| formula | symmetry | case | method | remark | result |
|---|---|---|---|---|---|
| In2AlSb3 | No. 119 | - | DFT-r2SCAN | - | unit-cell edge length a 4.546 Å; unit-cell parameter c 19.27 Å |
| HfNb3Al2C2 | No. 156 | - | PET-OMAD-S (machine-learned potential) | - | second-order elastic constant C44 118.7 GPa; Poisson's ratio (Hill) 0.224 |
| Pt3Se5S | R3 | sheet, 2 layers | PBE+D3(BJ) | - | cleaving energy 0.7 J/m^2 |
| LiCa4GaAs4 | Cm | - | MACE-MPA-0+D3(BJ) (machine-learned potential) | - | average volume per atom 23 Å³ per atom |
| WSSe | R3m | sheet, 2 layers | DFT (LDA) | - | hole conductivity effective mass (directional harmonic mean) 0.897 m_0 |
| ordered Ga0.5In0.5As0.375P0.125Sb0.5 | No. 156 | - | DFT-PBE | - | average volume per atom 29 Å³ per atom |
| Ti2AlAs | No. 44 | (1 0 0) facet, 3.4 Å film | MACE-MPA-0 (machine-learned potential) | - | surface energy γ 1.3 J/m^2 |
| FeCo2Pd3 | No. 8 | - | EAM (force field) | - | transverse acoustic velocity vT in polycrystalline form 2.135 km s⁻¹; ΘD (elastic) 303.5 K |
| WSTe | No. 6 | isolated sheet, 1 layer | r2SCAN+rVV10 | doubtful | electron work function 4.5 eV |
| K2NiF4-type Sr2CrO4 | - | (0 0 1) facet, 6.3 Å film | DFT-r2SCAN | - | surface energy γ 0.7 J/m^2 |
| ordered Ta0.5Nb0.5As0.5P0.5 | No. 44 | - | PET-OMAD-S (machine-learned potential) | - | average volume per atom 16 Å³ per atom |
| ordered Ga0.5Al0.5P | No. 156 | (11-20) facet, 7.8 Å film | DFT-PBEsol | - | electron affinity 3.9 eV |